DFT results

formula; space group; system; theory; remark; result; expt.
HfO2; Pca21; C on O's site, charge -1, spin 1/2, on the O site with 4 Hf at a mean 2.18 Å, about C1 symmetry, nucleus: O with 3 Hf at 2.09 to 2.12 Å, 4.26 Å from the atom with the most spin; HSE06; the electron may be partly the host's own; "principal component of A(¹⁷O) with the smallest absolute value -7.20 MHz; ¹⁷O principal hyperfine coupling constant (middle by magnitude) -7.26 MHz; oxygen-17 hyperfine interaction tensor eigenvalue farthest from zero -15.2 MHz; core-polarisation term of the isotropic ¹⁷O HFCC 2.08 MHz"; -
cuprostibite (dicopper antimonide); -; r2SCAN structure; HSE06 + Boltzmann transport with a constant mean free path; not checked against measurements; "three-axis average of the transverse orbital MR at a field-mean free path product of 100 T nm 1.1 %; three-axis average of the transverse orbital MR at a field-mean free path product of 1000 T nm 32 %; longitudinal orbital MR (three-axis average, field × mean free path = 100 T nm) 0.45 %; longitudinal orbital MR (three-axis average, field × mean free path = 1000 T nm) 13 %"; -
orthorhombic Hf0.5Zr0.5O2 between W(001) electrodes; -; "O atom (bonded to 1 W at 1.96 Å and 2 Zr at 2.07 to 2.14 Å; 1.9 Å into the orthorhombic Hf0.5Zr0.5O2 from the electrode's outer plane that the polarization points away from) in a stack"; PBEsol ΔSCF on r2SCAN geometries; "atoms' shifts narrowly missed their lab check; one small model of the interface; the oxide's binding energies are probably too high"; BE(O 1s) from the Fermi level after calibration against a single measured line 530.88 eV; -
cubic diamond (carbon); -; B interstitial, charge -1, no free-carrier scattering, 1e20 defects/cm³; HSE06 (partly with r2SCAN force constants) + T-matrix and Boltzmann transport; "the same calculation in r2SCAN missed its lab check on dopants that give free carriers; from a small supercell, whose images affect the defect strongly"; "reduction in lattice thermal conductivity at 300 K 65 %; defect-induced thermal resistivity at 300 K 0.72 m K/kW"; -
m-zirconia; -; substitutional Sb on the Zr site, charge 0, spin 1/2, about C1 symmetry, nucleus: O with 3 Zr at 2.15 to 2.23 Å and 1 Sb at 2.30 Å, 2.3 Å from the atom with the most spin; DD-PBE0 on HSE06 geometries; this charge is never the stable one; "isotropic hyperfine interaction with the oxygen-17 nucleus -90.7 MHz; ¹⁷O dipolar hyperfine coupling T (A∥ = a_iso + 2T) -19.3 MHz; ¹⁷O quadrupolar coupling constant C_Q -2.14 MHz; integrated spin magnetization in the atom's Voronoi volume 0.128 electrons"; -
aniline adsorbed on bare TiN(111), ending in Ti; -; coverage 1.08 per nm², intact; r2SCAN+rVV10; "the slab's magnetism is unchecked; the slab's magnetism is probably much exaggerated"; "E_def(surface) 0.15 eV; molecular deformation energy on adsorption 4.74 eV; interaction energy between the deformed adsorbate and the deformed surface -9.28 eV; E_ads,nl (nonlocal dispersion part of the adsorption energy) -0.69 eV"; -
gaseous TaF4(NH3); -; name: amminetetrafluorotantalum; ωB97M-V//ωB97X-D3(BJ); not checked against measurements; adiabatic EA with the anion optimized to a complex of weakly interacting fragments 1.18 eV; -
InGaZnO4 (amorphous); -; "Zn atom (bonded to 6 O; to 5 O without the defect; 3.12 Å from the defect) at an O vacancy holding one H (charge -1; as H on metal; the missing O was bonded to 1 In, 1 Ga and 2 Zn; nearest metals Zn at 1.9 Å, Zn at 2.1 Å, In at 2.7 Å, Ga at 2.7 Å and Zn at 3.1 Å)"; LAK on r2SCAN geometries; "such values missed their lab check; a learned potential made the glass; metals trap two of the electrons, and in HSE06 such forms are almost never as stable as charge +1"; C_Q (e²qQ/h) of ⁶⁷Zn -11.8 MHz; -
reaction Ru(cod)(CO)2* → Ru(cod)(CO)* + CO* on Ru(0001); -; cod: 1,5-cyclooctadiene; rev-vdW-DF2; this method puts whole depositions too far uphill; surface reaction energy ΔE, each adsorbate in its own cell -0.04 eV; -
amorphous SiO2 with one OH group per six Si atoms (Si36O75H6 model); -; one HF molecule; transition-state theory on r2SCAN on r2SCAN+rVV10 geometries; "not checked against measurements; the glass is a bond-switching model; may hold only below about 10^1 Pa; uncertain by an order of magnitude or more; a real film may be far more permeable; in some cells a lower path may be missing"; dilute-gas permeability at 25 °C (log10 of the value in mol/(m s Pa), median of 5 cells) -17.9; -
WSi2; I4/mmm; (001) surface, outer planes as cut: Si/W/Si/Si at depths of 0.0/1.3/2.6/3.9 Å, axes: 3.2 × 3.2 × 7.9 Å; r2SCAN+rVV10//rev-vdW-DF2; not checked against measurements; work function Φ 4.7 eV; WSi2 (I4/mmm): work function 4.7 eV (approximate mid-value of reported values)
bare Mo(110); -; "reaction MoO2Cl2 → MoO2Cl* + Cl* at a full inhibitor layer of butyl(dimethylamino)dimethylsilane (bound by SiMe2(nBu)(NMe2) → SiC8H20N* + ½ H2; 2.0 per nm²), less one molecule per cell,, 1.54 nm² cell, gas at 10 Pa"; transition-state theory on optB88-vdW//r2SCAN+rVV10; "not checked against measurements; an upper limit; with estimated vibrations"; "log10 of the net rate per site in s⁻¹ at 250 °C, for this reaction in the absence of competing ones 4.2; log10 of the net rate per site in s⁻¹ at 400 °C, for this reaction in the absence of competing ones 4.2; log10 of the net rate per site in s⁻¹ at 550 °C, for this reaction in the absence of competing ones 4.1"; -
tetragonal (P42/nmc) ZrO2 with Sr on 6.25% of the cation sites and compensating vacancies on 3.12% of the O sites; -; clamped to the polar phase's (111) plane at 0% biaxial strain, in its own lowest orientation, one quasi-random Zr30Sr2O62 cell; r2SCAN; the same calculation in r2SCAN+rVV10 missed its lab check; "tr(ε^S)/3 (static, relative) 45.9; static ε^S_33 in the film frame, fourfold axis at ~55° to the film normal 39.5; smallest eigenvalue of the static ε_r tensor at zero strain change 24.6; intermediate principal static κ at fixed strain 51.5; largest principal static ε_r at constant strain 61.7"; -
a-Si3N4 with 4.3 NH2/nm² and 4.3 NH/nm²; -; "reaction N-H* + Ti(NMe2)4 → N-Ti(NMe2)3* + HNMe2 (Ti(NMe2)4 = tetrakis(dimethylamido)titanium) at a full inhibitor layer of acetylacetone (enol) (bound by Hacac + NH2* → C5H7O2* + NH3; 3.4 per nm²), less one molecule per cell,, 1.16 nm² cell"; ωB97M-V//r2SCAN+rVV10; "not checked against measurements; its edge-sharing tetrahedra may be unusually reactive; one patch of a glass that a learned potential made; the slab has a lower form"; "energy change of reaction from isolated reactants to adsorbed products 1.28 eV; E(separated products) − E(separated reactants) 0.31 eV"; -
gas-phase silylation Ti(N(CH3)2)3Cp + Si2H6 → Ti(N(CH3)2)2(SiH3)Cp + SiH3N(CH3)2; -; -; ωB97X-D3(BJ); -; "length of the newly formed Ti–Si bond in the first product 2.55 Å; Mayer bond order of the first product's new titanium–silicon bond 0.89; first product's Hirshfeld charge on titanium 0.32 e; Si-N bond length in the second product (bond formed by the reaction) 1.72 Å; Mayer bond order of the new Si-N bond in the second product 1.11; Hirshfeld partial charge q(Si) in the second product 0.34 e"; -
a-InZnO (In:Zn = 1:1); -; O vacancy (charge +1); HSE06 on r2SCAN geometries; "not checked against measurements; a learned potential made the glass; such forms are almost never the stable ones; most sites may ionize in a larger cell; some sites aren't minima in HSE06"; "standard deviation of the full EPR spectrum due to In, Ga and H hyperfine coupling, averaged over 17 sites 264.1 mT; σ of the entire EPR pattern (In, Ga and H hfs), min of 17 sites 15.9 mT; rms width of the whole ESR spectrum from In, Ga and H hyperfine splittings (largest of 17 sites) 549.4 mT; 1σ spread over 17 sites in the rms width of the full EPR spectrum due to In, Ga and H hyperfine splittings 159.9 mT"; -
a Si vacancy near the interface of SiO2 on the polar faces of 4H-SiC; -; 6.4 Å into the 4H-SiC from interface 2, the C face, (000-1), of 4H-SiC against SiO2, at a site bonded to 4 C; HSE06; "one site in one model; the defect moves or rebonds away from this site; this method missed its lab check"; "Fermi level above the amorphous SiO2 VBM at which charge states +1 and -1 have equal formation energy 4.55 eV; trap depth below the conduction band of amorphous SiO2, +1/-1 transition 2.92 eV"; -
ordered Hf0.5Zr0.5O2; Pc; vacancy–vacancy defect pair (Vac_O–Vac_O), polar orthorhombic phase, Hf and Zr in alternate (001) planes, charge -1, spin 1/2, on the O site with 2 Hf and 2 Zr at a mean 2.19 Å and the O site with 2 Hf and 2 Zr at a mean 2.19 Å, about C1 symmetry, nucleus: Hf with 7 O at 2.04 to 2.26 Å, 3.5 Å from the atom with the most spin; DD-PBE0 on HSE06 geometries; this charge is never the stable one; integrated spin magnetization in the atom's Voronoi volume 0.011 electrons; -
the aqueous cleavage of the Si-N bond of SiF3-N(SiH3)2 (a cluster model of silicon nitride) by H2F3⁻; -; 3 further explicit waters, etchant at 1 mol/L, associative path; ωB97M-V/SMD//B3LYP-D4; this method missed its lab check; "E_el(reactant complex) − E_el(separated reactants) -40.7 kJ mol⁻¹; TS1 electronic energy relative to the free reactants (Si-F bond forms) -42.6 kJ mol⁻¹; electronic energy of adduct IM1 with respect to the separated reactants -91.8 kJ mol⁻¹; electronic energy of the second transition state relative to the separated reactants (Si-F forms and H transfer) -68.3 kJ/mol; electronic energy change on forming the second intermediate (an adduct) from the isolated reactants -94.8 kJ mol⁻¹; electronic energy of TS3 (3 H transfers) relative to the separated reactants -77.8 kJ mol⁻¹"; -
bare Mo(110) compared with AlN(0001) terminated on its top Al atoms by NH2 (three sites in four) and NH3 (one site in four); -; "initial uptake of MoO2Cl2 after the inhibitor ethanol (100 Pa; a full layer wherever it stays), precursor at 10 Pa"; transition-state theory on optB88-vdW//r2SCAN+rVV10 (no better than guessing on published processes); "r2SCAN+rVV10 missed its lab check on sticking probabilities; first steps on ideal surfaces, not a film's selectivity; the limits are for a further step that takes 1 s or no time; this approach missed its lab check on selectivity; uptake on AlN is rough; uptake on Mo(110) is rough"; "lower bound on log10 of the ratio of uptake rates, Mo(110) to AlN, at 250 °C 3.0; lower bound on log10 of the ratio of uptake rates, Mo(110) to AlN, at 400 °C 3.6; lower bound on log10 of the ratio of uptake rates, Mo(110) to AlN, at 550 °C 3.6; upper bound on log10 of the uptake-rate ratio, Mo(110) to AlN, at 250 °C 5.9; upper bound on log10 of the uptake-rate ratio, Mo(110) to AlN, at 400 °C 5.8; upper bound on log10 of the uptake-rate ratio, Mo(110) to AlN, at 550 °C 5.5"; -
CHCHCHCHCHO* + O* -> CHCHCCHCHO* + OH* on Cu (111); -; -; harmonic transition-state theory on rev-vdW-DF2; this method missed its lab check on barriers; "log₁₀(k_1/s⁻¹), forward step, per site with θ = 1 for each adsorbed reactant, T = 200 °C 5.9; log₁₀(k_1/s⁻¹), forward step, per site with θ = 1 for each adsorbed reactant, T = 300 °C 7.2; log₁₀(k_1/s⁻¹), forward step, per site with θ = 1 for each adsorbed reactant, T = 400 °C 8.1; log10 k_b (s⁻¹ per site, unit coverages) at 300 °C 5.7"; -
Si0.5Ge0.5(100)(2×1) at 1 ML H coverage (one H on each dimer atom); -; BCl3 adsorbed, 1.22 nm² cell; ωB97M-V//r2SCAN+rVV10; "not checked against measurements; one random arrangement of the alloy"; molecular ΔE_ads (negative for binding) -0.36 eV; -
gas-phase reaction Bi(OSiMe3)3 → Bi(OSiMe3)2 + OSiMe3; -; -; a collision-limit estimate on CCSD(T)//PBE0-D3(BJ); not checked against measurements; "log₁₀ of the upper-bound high-pressure-limit rate coefficient in s⁻¹ at 200 °C -19.4; log₁₀ of the upper-bound high-pressure-limit rate coefficient in s⁻¹ at 300 °C -12.3; log₁₀ of the upper-bound high-pressure-limit rate coefficient in s⁻¹ at 400 °C -7.4"; -
gaseous PMe2Ph; -; name: dimethyl(phenyl)phosphine; binary-encounter-Bethe (BEB) theory on Hartree-Fock orbitals with an ωB97M-V threshold; not checked against measurements; "Maxwellian electron-impact ionization rate coefficient at T_e = 2 eV 9.2e-16 m³/s; Maxwellian electron-impact ionization rate coefficient at T_e = 3 eV 5.9e-15 m³/s; Maxwellian electron-impact ionization rate coefficient at T_e = 5 eV 3.3e-14 m³/s; Maxwellian electron-impact ionization rate coefficient at T_e = 10 eV 1.6e-13 m³/s"; -